When Ce1 Hf2 Mo1 O8 (space group Cmmm) is calculated with r2SCAN+U, the mh* along a is 5.7 m0, the hole effective mass along the b axis is 7.3 m0 and the hole effective mass along the c axis is 29 m0.

We ran r2SCAN+U on Cu2 Fe1 Ir1 O4 (space group P-3m1) and found that its hole eff. mass (ab plane) is 2.3 m0 and its hole effective mass along the c axis is 18 m0.

We ran r2SCAN+rVV10 on Ce1 Cl6 K1 Na1 (space group P-31c) and found that its hole eff. mass (ab plane) is 32 m0 and its hole effective mass along the c axis is 8.6 m0.

When Ca1 O6 Rh1 Ru1 (space group P-31c) is calculated with r²SCAN, the hole eff. mass (ab plane) is 12 m0 and the hole effective mass along the c axis is 5.2 m0.